We ran hybrid DFT (HSE06) on a (001)-oriented surface of Sn₅SrBa₄O₁₅ (P4/mmm) (BaO-terminated, with SnO₂, BaO, SnO₂, BaO, SnO₂ and BaO beneath, from the bulk band edges) and found that its electron affinity is 2.06 eV.

When a (100)-oriented surface of Pt₁₁Zr₉ (I4/m) (Zr-terminated, with Zr and 2 Pt beneath and, on the other side, ZrPt₃-terminated, with Zr beneath) is calculated with DFT (r2SCAN), the mean surface energy is 1.92 J/m² and the mean tensile surface stress averaged over directions is 1.6 N/m.

When a (001)-oriented surface of GdNO₅H₂ (P2₁) (terminated by O (out of NO₂), with NO (out of NO₂) and O beneath) is calculated with r2SCAN+rVV10, the cleavage energy is 52.5 meV/Å², the filled surface states above valence top is 0.40 eV and the tensile surface stress averaged over directions is 0.3 N/m.

We ran hybrid DFT (HSE06) on a H interstitial defect in B4 zinc oxide and found that its net spin moment (charge +1) is 0 μB.

We ran DFT (r2SCAN) on a (100)-oriented surface of CrZrP (Pnma) (Zr-terminated, with Cr beneath) and found that its work function is 3.21 eV.

When NpBr₂F (R3m) is calculated with r2SCAN+rVV10, the net moment is 1.00 μB per atom.

We ran r2SCAN with HSE06 band edges on Ca₅SeS₄ (C2/m) and found that its p type limit above valence band is -0.33 eV and its n type limit below conduction band is -1.25 eV.

When Mg on Ga's site next to interstitial Ga in wurtzite GaN (P63mc) is calculated with hybrid DFT (HSE06) (remark: Mg_Ga–Ga_i(+2) has rearranged away from the named sites), the net spin moment (charge +2) is 0 μB.